DFT results

r2SCAN gives LaMgCd₂ (No. 225) a reflection dip wavelength λ_dip of 540 nm and a reflectivity at the bottom of the spectral dip of 57 %.
r2SCAN predicts that Sc₂ZrSe (No. 63) has a magnitude of e²qQ/h at the Zr site of 41.2 MHz, a highest pure quadrupole resonance frequency of zirconium of 11.7 MHz, a principal component of the electric field gradient at the selenium site of -6.83 ×10²¹ V/m² and an EFG asymmetry parameter η at the Se site of 0.64.
r²SCAN+rVV10 predicts that C₆H₅AgN₂S (No. 19) has a principal component of the electric field gradient at the silver site of 7.10 ×10²¹ V/m², an EFG asymmetry parameter η at the Ag site of 0.22, a principal component of the electric field gradient at the sulfur site of 20.8 ×10²¹ V/m², an EFG asymmetry parameter η at the S site of 0.10, a magnitude of e²qQ/h at the S site of 35.0 MHz and a highest pure quadrupole resonance frequency of sulfur of 17.5 MHz.
r²SCAN+U predicts that ZnCr(BO₃)₂ (No. 148) has a per-atom electron population of the occupied O(2p) states of 5.0 and an occupied O 2p band centre relative to the VBM of -3.58 eV.